Calculations on La4As3 (I-43d) with derived from our DFT code (r2SCAN) and from the RPA on formation and cohesion (on r2SCAN's orbitals) yield an excess of the RPA's formation energy over the functional's of 0.14 eV per atom. Calculations on Sc2SeS (R3m) with derived from ABINIT (r2SCAN) and from the RPA on formation and cohesion (on r2SCAN's orbitals) yield an excess of the RPA's formation energy over the functional's of 0.06 eV per atom. Calculations on CsCl-type InRh with derived from ABINIT (r2SCAN) and from the RPA on formation and cohesion (on r2SCAN's orbitals) yield an excess of the RPA's formation energy over the functional's of -0.01 eV per atom. With derived from our DFT code (r2SCAN) and from the RPA on formation and cohesion (on r2SCAN's orbitals), we obtain for gamma-CuBr (F-43m) an excess of the RPA's formation energy over the functional's of -0.13 eV per atom. With derived from our DFT code (r2SCAN) and from the RPA on formation and cohesion (on r2SCAN's orbitals), we obtain for rock-salt MgSe (Fm-3m) an excess of the RPA's formation energy over the functional's of -0.07 eV per atom. Calculations on Cr5VTa2Ti (P-3m1) with derived from our DFT code (r2SCAN) and from the RPA on formation and cohesion (on r2SCAN's orbitals) yield an excess of the RPA's formation energy over the functional's of -0.14 eV per atom. Calculations on rock-salt MgS (Fm-3m) with derived from our DFT code (r2SCAN) and from the RPA on formation and cohesion (on r2SCAN's orbitals) yield an excess of the RPA's formation energy over the functional's of -0.08 eV per atom. With derived from VASP (r2SCAN) and from the RPA on formation and cohesion (on r2SCAN's orbitals), we obtain for CsCl-type IrSc an excess of the RPA's formation energy over the functional's of 0.04 eV per atom. With derived from our DFT code (r2SCAN) and from the RPA on formation and cohesion (on r2SCAN's orbitals), we obtain for Ni4GeAs (Pnma) an excess of the RPA's formation energy over the functional's of 0.01 eV per atom. With derived from our DFT code (PBEsol) and from the RPA on formation and cohesion (on r2SCAN's orbitals), we obtain for TiAs (P6_3/mmc) an excess of the RPA's formation energy over the functional's of 0.04 eV per atom. With derived from VASP (r2SCAN) and from the RPA on formation and cohesion (on r2SCAN's orbitals), we obtain for MoInF6 (R-3) an excess of the RPA's formation energy over the functional's of 0.20 eV per atom.